{"formula": "TaMoTe4", "sg": "#31", "case": "2D form, 1 layer", "xc": "HSE06+D3(BJ)", "electronic density of states near the Fermi level (within about 0.2 eV) [states/eV per atom]": 0.200}
{"formula": "Ca4PdIn", "sg": "#15", "case": "(001)-oriented surface, 11.2 Å film", "xc": "vdW-DF2", "electronic density of states near the Fermi level (within about 0.2 eV) [states/eV per atom]": 0.646}
{"formula": "Fe2Co3", "case": "(0001)-cut slab, about 8 Å thick ({111} on the underlying cubic axes), with Mn for the outermost Co", "xc": "DFT-LDA", "electronic density of states near the Fermi level (within about 0.2 eV) [states/eV per atom]": 1.159, "electron spin polarization in an energy window around EF [%]": -15.52, "maximum local spin moment [μB]": 3.632}
{"formula": "ThCr2Si2-type SrCo2Si2", "sg": "I4/mmm", "case": "(100) surface, 5.8 Å film", "xc": "DFT (PBEsol)", "electronic density of states near the Fermi level (within about 0.2 eV) [states/eV per atom]": 0.609}
{"formula": "IrO2", "case": "(100)-cut slab, about 9 Å thick, with Se for the outermost O", "xc": "optB86b-vdW", "electronic density of states near the Fermi level (within about 0.2 eV) [states/eV per atom]": 0.616}
{"formula": "Sc2ZrCo3", "sg": "#123", "case": "(101)-oriented surface, 11.8 Å film", "xc": "r2SCAN meta-GGA", "electronic density of states near the Fermi level (within about 0.2 eV) [states/eV per atom]": 0.454, "electron spin polarization in an energy window around EF [%]": 32.21, "maximum local spin moment [μB]": 1.276}
{"formula": "ZrIrPtZn", "sg": "#119", "case": "(100)-oriented surface, 10.2 Å film", "xc": "r2SCAN meta-GGA", "electronic density of states near the Fermi level (within about 0.2 eV) [states/eV per atom]": 0.567}
{"formula": "MoNiP", "sg": "#62", "case": "(010)-oriented surface, 10.9 Å film", "xc": "vdW-DF2", "electronic density of states near the Fermi level (within about 0.2 eV) [states/eV per atom]": 0.631}
{"formula": "BaIrPdIn2", "sg": "P4/nmm", "xc": "DFT (PBEsol)", "electronic density of states near the Fermi level (within about 0.2 eV) [states/eV per atom]": 0.546}
{"formula": "HfIr8", "sg": "#139", "case": "(100)-oriented surface, 8.2 Å film", "xc": "DFT-LDA", "electronic density of states near the Fermi level (within about 0.2 eV) [states/eV per atom]": 1.351}
{"formula": "VRh2Pt", "sg": "#40", "case": "(100)-oriented surface, 6.5 Å film", "xc": "HSE06 hybrid DFT", "electronic density of states near the Fermi level (within about 0.2 eV) [states/eV per atom]": 0.812}
{"formula": "Pt2Ni3Al5", "sg": "P4/mmm", "case": "(101) surface, 8.7 Å film", "xc": "r2SCAN+rVV10", "electronic density of states near the Fermi level (within about 0.2 eV) [states/eV per atom]": 0.429}
{"formula": "Ti2TaMo3", "sg": "#156", "case": "(11-20)-oriented surface, 6.8 Å film", "xc": "r2SCAN meta-GGA", "electronic density of states near the Fermi level (within about 0.2 eV) [states/eV per atom]": 1.049}
{"formula": "epsilon-Cu3Sn", "sg": "Pmmn", "xc": "DFT (PBEsol)", "electronic density of states near the Fermi level (within about 0.2 eV) [states/eV per atom]": 0.266}
{"formula": "Ni2AgIn2", "case": "(0001) film, about 10 Å thick (on the ordered crystal's own axes)", "xc": "WC", "electronic density of states near the Fermi level (within about 0.2 eV) [states/eV per atom]": 0.598}
{"formula": "CaScPt2Al", "sg": "#119", "case": "(100)-oriented surface, 12.5 Å film", "xc": "HSEsol", "electronic density of states near the Fermi level (within about 0.2 eV) [states/eV per atom]": 0.443}
{"formula": "Y4IrAg3", "sg": "#123", "case": "(110)-oriented surface, 7.4 Å film", "xc": "DFT (PBEsol)", "electronic density of states near the Fermi level (within about 0.2 eV) [states/eV per atom]": 0.817}
{"formula": "BaMgAl2Si", "sg": "#44", "case": "(100)-oriented surface, 9.0 Å film", "xc": "HSE06 hybrid DFT", "electronic density of states near the Fermi level (within about 0.2 eV) [states/eV per atom]": 0.241}
{"formula": "Zr2TaS6", "sg": "#12", "case": "2D form, 2 layers", "xc": "HSE06+D3(BJ)", "electronic density of states near the Fermi level (within about 0.2 eV) [states/eV per atom]": 0.254}
{"formula": "Mn2GaGe", "sg": "#107", "case": "(100)-oriented surface, 6.8 Å film", "xc": "DFT (PBEsol)", "remark": "doubtful", "electronic density of states near the Fermi level (within about 0.2 eV) [states/eV per atom]": 0.615, "electron spin polarization in an energy window around EF [%]": 41.09, "maximum local spin moment [μB]": 2.971}
{"formula": "VNbO4", "sg": "#60", "case": "(010)-oriented surface, 17.2 Å film", "xc": "WC", "electronic density of states near the Fermi level (within about 0.2 eV) [states/eV per atom]": 0.467, "electron spin polarization in an energy window around EF [%]": 99.76, "maximum local spin moment [μB]": 1.694}
{"formula": "TiTa2Ge3Si3", "sg": "#5", "case": "(001)-oriented surface, 20.0 Å film", "xc": "r2SCAN meta-GGA", "electronic density of states near the Fermi level (within about 0.2 eV) [states/eV per atom]": 0.465}
{"formula": "HfAuCuIn", "sg": "F-43m", "xc": "DFT (PBEsol)", "electronic density of states near the Fermi level (within about 0.2 eV) [states/eV per atom]": 0.330, "mean Fermi velocity ⟨vF⟩ [10⁵ m/s]": 7.169, "Voigt–Reuss–Hill shear modulus [GPa]": 35.71, "Young's modulus (Voigt–Reuss–Hill average) [GPa]": 98.90, "C11 [GPa]": 161.7, "C12 [GPa]": 133.5}
{"formula": "V2W", "sg": "P-3m1", "case": "(10-10) surface, 14.7 Å film", "xc": "DFT (PBEsol)", "electronic density of states near the Fermi level (within about 0.2 eV) [states/eV per atom]": 1.281}
{"formula": "Ir2Rh", "sg": "#71", "case": "(001)-oriented surface, 8.1 Å film", "xc": "r2SCAN+SOC", "electronic density of states near the Fermi level (within about 0.2 eV) [states/eV per atom]": 1.269}
{"formula": "VPt7", "sg": "#139", "case": "(100)-oriented surface, 3.9 Å film", "xc": "DFT (PBEsol)", "electronic density of states near the Fermi level (within about 0.2 eV) [states/eV per atom]": 1.200, "maximum local spin moment [μB]": 0.000}
{"formula": "CoPtPdNi", "sg": "#119", "case": "(100)-oriented surface, 5.6 Å film", "xc": "SOGGA", "electronic density of states near the Fermi level (within about 0.2 eV) [states/eV per atom]": 1.442, "maximum local spin moment [μB]": 2.095}
{"formula": "Sc2InSe", "sg": "#194", "case": "(11-20)-oriented surface, 3.6 Å film", "xc": "HSE06 hybrid DFT", "electronic density of states near the Fermi level (within about 0.2 eV) [states/eV per atom]": 0.679}
{"formula": "ZrCu2Si2", "sg": "I4/mmm", "case": "(100) surface, 7.4 Å film", "xc": "DFT (PBEsol)", "electronic density of states near the Fermi level (within about 0.2 eV) [states/eV per atom]": 0.558}
{"formula": "NbMo", "sg": "#227", "case": "(311)-oriented surface, 7.7 Å film", "xc": "r2SCAN meta-GGA", "electronic density of states near the Fermi level (within about 0.2 eV) [states/eV per atom]": 0.961}
{"formula": "Nb2Co2In", "sg": "#127", "case": "(100)-oriented surface, 3.5 Å film", "xc": "HSE06 hybrid DFT", "electronic density of states near the Fermi level (within about 0.2 eV) [states/eV per atom]": 0.495, "electron spin polarization in an energy window around EF [%]": 45.65, "maximum local spin moment [μB]": 1.903}
{"formula": "Mg3Hf2TaN6", "sg": "#12", "case": "(100)-oriented surface, 19.9 Å film", "xc": "HSE06 hybrid DFT", "electronic density of states near the Fermi level (within about 0.2 eV) [states/eV per atom]": 0.129}